PbCl₂ (lead chloride), nanosheet | GGA-PBE | in-plane ⟨Y_2D⟩: 16.20 N/m
GeSSe, nanosheet | PET-MAD-S 1.6 (machine-learned potential) | in-plane ⟨Y_2D⟩: 56.66 N/m
VTe₂ (vanadium telluride), nanosheet | GGA-PBE | in-plane ⟨Y_2D⟩: 35.29 N/m | highest spin magnetic moment among all atomic sites: 0.949 μB
MoSSe, nanosheet | CHGNet 0.3.0 (machine-learned potential) | in-plane ⟨Y_2D⟩: 75.51 N/m
Bi₂Te₃ (bismuth telluride), nanosheet | CHGNet 0.3.0 (machine-learned potential) | in-plane ⟨Y_2D⟩: 6.93 N/m
Tl₂Se (thallium selenide), nanosheet | WC | in-plane ⟨Y_2D⟩: 10.03 N/m
CdCl₂ (cadmium chloride), nanosheet | GGA-PBE | in-plane ⟨Y_2D⟩: 24.17 N/m
LiAlBr₄ (lithium aluminum bromide), nanosheet | GGA-PBEsol | in-plane ⟨Y_2D⟩: 31.00 N/m